Computed values

According to transition-state theory on optB88-vdW//r²SCAN+rVV10, Mo(CO)6 adsorbed on a full inhibitor layer of (dimethylamino)dimethyl(octyl)silane (bound by SiMe2(nOct)(NMe2) + H* → SiC10H23* + C2H7N; 2.7 per nm²) on amorphous Al2O3 with 7.2 OH per nm² (1.11 nm² cell, gas at 10 Pa) (remark: not checked against measurements; one patch of a glass that a learned potential made; the slab has a lower form; with estimated vibrations) has a log10 of the equilibrium fractional coverage by the intact molecule at 250 °C, ignoring reactions of -3.2.

At the transition-state theory on optB88-vdW//r²SCAN+rVV10 level, bis(ethylcyclopentadienyl)ruthenium adsorbed on a full inhibitor layer of octylphosphonic acid (bound by OctPO3H2 + OH* → PC8H18O3* + H2O; 0.7 per nm²) on methylated amorphous SiO2 (a model of SiOCH), with 2.8 Si-CH3 and 1.4 OH per nm² (1.45 nm² cell, gas at 10 Pa) (remark: not checked against measurements; one patch of a glass that a learned potential made; the slab may have a lower form; with estimated vibrations) shows a log10 of the equilibrium fractional coverage by the intact molecule at 250 °C, ignoring reactions of -3.7.

According to transition-state theory on r²SCAN+rVV10, bis(ethylcyclopentadienyl)ruthenium adsorbed on a full inhibitor layer of benzoic acid (bound by PhCOOH + NH2* → C7H5O2* + NH3; 4.3 per nm²), less one molecule per cell, on amorphous Si3N4 with surface densities of 4.3 NH2 and 4.3 NH per nm² (surface cell area 1.16 nm², p = 10 Pa) (remark: not checked against measurements; one patch of a glass that a learned potential made; the slab has a lower form; with estimated vibrations) has a log10 of the equilibrium fractional coverage by the intact molecule at 250 °C, ignoring reactions of -7.1.

At the transition-state theory on r²SCAN+rVV10 level, tricarbonyl(trimethylenemethane)ruthenium adsorbed on a full inhibitor layer of aniline (bound by aniline → C6H6N* + ½ H2; 5.4 per nm²), less one molecule per cell, on clean Cu(111) surface (surface cell area 1.48 nm², p = 10 Pa) (remark: not checked against measurements; with estimated vibrations) shows a log10 of the equilibrium fractional coverage by the intact molecule at 250 °C, ignoring reactions of -9.9.

At the transition-state theory on r²SCAN+rVV10 level, MoOCl4 adsorbed on a full inhibitor layer of butanethiol (bound by BuSH → C4H9* + S* + ½ H2; 2.7 per nm²) on bare W(110) (1.48 nm² cell, gas at 10 Pa) (remark: not checked against measurements; the inhibitors move aside, over an unknown barrier; with estimated vibrations) shows a log10 of the equilibrium fractional coverage by the intact molecule at 400 °C, ignoring reactions of 0.0.

At the transition-state theory on rev-vdW-DF2//r²SCAN+rVV10 level, H2 adsorbed on a full inhibitor layer of acetic acid (bound by AcOH + OH* → C2H3O2* + H2O; 4.1 per nm²) on amorphous TiO2 with 4.1 OH per nm² (1.46 nm² cell, gas at 10 Pa) (remark: r2SCAN+rVV10 missed its lab check on layers' densities and losses; one patch of a glass that a learned potential made) shows a log10 of the equilibrium fractional coverage by the intact molecule at 250 °C, ignoring reactions of -7.8.

At the transition-state theory on rev-vdW-DF2//r²SCAN+rVV10 level, Mo(C6H6)2 adsorbed on a full inhibitor layer of bis(dimethylamino)dimethylsilane (bound by SiMe2(NMe2)2 → SiC6H17N2* + ½ H2; 2.0 per nm²) on bare Mo(110) (1.54 nm² cell, gas at 10 Pa) (remark: not checked against measurements; a structure isn't fully relaxed; with estimated vibrations) shows a log10 of the equilibrium fractional coverage by the intact molecule at 250 °C, ignoring reactions of -7.8.

According to transition-state theory on r²SCAN+rVV10, trimethylaluminium adsorbed on a full inhibitor layer of (dimethylamino)trimethylsilane (bound by SiMe3(NMe2) → SiC5H14N* + ½ H2; 1.9 per nm²), less one molecule per cell, on bare Ru(0001) (1.57 nm² cell, gas at 10 Pa) (remark: not checked against measurements; with estimated vibrations) has a log10 of the equilibrium fractional coverage by the intact molecule at 250 °C, ignoring reactions of 0.0.

At the transition-state theory on optB88-vdW//r²SCAN+rVV10 level, MoCl5 adsorbed on a full inhibitor layer of 3-hexyne (bound by hexyne → C6H9* + ½ H2; 3.4 per nm²), less one molecule per cell, on clean Co(0001) surface (surface cell area 1.47 nm², p = 10 Pa) (remark: not checked against measurements; with estimated vibrations) shows a log10 of the equilibrium fractional coverage by the intact molecule at 400 °C, ignoring reactions of 0.0.

According to transition-state theory on rev-vdW-DF2//r²SCAN+rVV10, (1-ethyl-1,4-cyclohexadiene)(ethylbenzene)ruthenium adsorbed on a full inhibitor layer of bis(dimethylamino)dimethylsilane (bound by SiMe2(NMe2)2 → SiC4H12N* + C2H6N*; 1.1 per nm²), less one molecule per cell, on pristine TiN(100) (surface cell area 1.78 nm², p = 10 Pa) (remark: not checked against measurements; with estimated vibrations) has a log10 of the equilibrium fractional coverage by the intact molecule at 250 °C, ignoring reactions of -4.9.

According to transition-state theory on r²SCAN+rVV10, HfCl4 adsorbed on a full inhibitor layer of ethanol (bound by EtOH + OH* → C2H5O* + H2O; 5.9 per nm²), less one molecule per cell, on amorphous HfO2 film surface with an areal OH density of 6.7/nm² (surface cell area 1.19 nm², p = 10 Pa) (remark: not checked against measurements; it binds more strongly between the inhibitors; one patch of a glass that a learned potential made; rates may be too high at low temperature; with estimated vibrations) has a log10 of the equilibrium fractional coverage by the intact molecule at 250 °C, ignoring reactions of -7.9.

At the transition-state theory on HSE06-D3(BJ)//r²SCAN+rVV10 level, H2 adsorbed on Si(100)-(2×1), with one H on each dimer atom (1.18 nm² cell, gas at 10 Pa) (remark: not checked against measurements) shows a log10 of the equilibrium fractional coverage by the intact molecule at 250 °C, ignoring reactions of -7.3.